Computed values

Calculations on HgMgSe<sub>2</sub> [Pmc2<sub>1</sub>] ((001)-plane biaxial strain: +1.2%) with DFT (PBEsol) yield an E<sub>strain</sub> of 1.881 meV atom⁻¹ and a mean in-plane normal stress in the tension-positive convention of 0.909 GPa.

Calculations on SrAg<sub>2</sub>Ga [R-3m] (+1.6% [1-100] uniaxial strain, lateral dimensions fixed) with DFT (PBEsol) (remark: doubtful) yield an E<sub>strain</sub> of 1.988 meV atom⁻¹.

Calculations on GaAlB2N4 [Amm2] (-2.25% biaxial strain in the (001) plane) with DFT (PBEsol) yield an E<sub>strain</sub> of 13.55 meV atom⁻¹ and a mean in-plane normal stress in the tension-positive convention of -11.76 GPa.

With DFT (PBEsol), we obtain for tripotassium orthovanadate (K<sub>3</sub>VO<sub>4</sub>) [I-42m] ((001)-plane biaxial strain: -1%) an E<sub>strain</sub> of 0.448 meV atom⁻¹ and a mean in-plane normal stress in the tension-positive convention of -0.376 GPa.

With DFT (PBEsol), we obtain for chalcopyrite AgTlSe2 [I-42d] (-1.5% biaxial strain in the (100) plane) an E<sub>strain</sub> of 1.427 meV atom⁻¹ and a mean in-plane normal stress in the tension-positive convention of -0.539 GPa.

Calculations on MgCdPd3Si [R3m] (+1.6% uniaxial strain along [1-100]) with MACE-MPA-0 (machine-learned potential) yield an E<sub>strain</sub> of 1.672 meV atom⁻¹ and a uniaxial stress σ (positive in tension) of 2.016 GPa.

Calculations on CoAuBi<sub>3</sub> [P2<sub>1</sub>/m] (+2% biaxial strain in (001), no Poisson relaxation) with PET-OMat-S (machine-learned potential) yield an E<sub>strain</sub> of 6.829 meV atom⁻¹ and a mean in-plane normal stress in the tension-positive convention of 2.029 GPa.

With HSE06 hybrid DFT, we obtain for Pb3CdTe4 [Pmmm] (-1% biaxial strain in the (001) plane) an E<sub>strain</sub> of 1.774 meV atom⁻¹ and a mean in-plane normal stress in the tension-positive convention of -0.882 GPa.